DFT results

Ba4Pt4In2SnPbGe8 (space group #107) by DFT-PBEsol => electronic density of states near the Fermi level (within about 0.4 eV) 0.356 states/eV per atom, highest Γ-point phonon frequency of the simulation cell 213.6 cm⁻¹, E_mix (ref. Ba2Pt2InSnGe4 and Ba2Pt2InPbGe4, both P4mm) 0.148 meV atom⁻¹
Ba2Au4Ga3Sb (space group #115), As incorporated on the Sb sublattice, on 1 of 4 sublattice sites by DFT-r2SCAN => ΔE_sub 0.10 eV
MoCo3Al2 (110) surface (space group #123), 7.7 Å thick layer by DFT-r2SCAN => electronic density of states near the Fermi level (within about 0.2 eV) 0.777 states/eV per atom
InGaSe2 (space group P-6m2) by DD-RSH-CAM => theoretical largest spacing between adjacent energy levels near the Fermi level 1.534 eV, theoretical E_LUMO − E_HOMO 1.534 eV
Ca3Zn2Si4 (010) surface (space group #12), 4.1 Å thick layer by HSE12s (remark: doubtful: it includes the strain energy of another functional's geometry) => surface energy γ 0.97 J/m^2
ZrV2 (space group P63/mmc), Ti substituting for V (site 2 of 2), 1 in 24 by DFT-r2SCAN => lattice constant c 8.191 angstrom, doped-site bond distance d_avg, averaged over the 6 nearest neighbours 2.706 angstrom, relative change in volume per atom 0.760 %
CsLaS2 (space group #166) by PET-OMAD-S (machine-learned potential) => V/N 31.4 A^3/atom
Cs2ZrO3 (space group #63), neutral Zr vacancy, cell size N_atoms = 36 by DFT-PBEsol => avg. 1NN radial relaxation around the defect (+ outward, − inward) 0.276 angstrom, maximum atomic displacement in the host lattice 0.378 angstrom
Zr2Ti2NbN5 (space group R3m), neutral Nb-on-Zr antisite (site 1 of 2), 40-atom cell, from the pure elements by DFT-PBEsol => E_f 1.32 eV
MgAg2SiTe4 (space group #121) by optB88-vdW => m_e* 0.08 mₑ
CaMnSb2 (space group #129) by DFT-HSE06 (remark: not the ground state; doubtful: it includes the strain energy of another functional's geometry) => formation energy per atom -0.51 eV/atom
InAl4As3Sb2 (space group Imm2), (010) surface, 8.4 Å film by MS-B86bl (remark: doubtful: it includes the strain energy of another functional's geometry) => surface energy γ 0.57 J/m^2